First-principles data

AgFrPS3 [C2/m] was studied in r²SCAN+rVV10, where its energy above hull equals 0.0 meV/atom, its density equals 4.42 g/cm³ and its formation energy with spin-orbit coupling equals -0.693 eV/atom.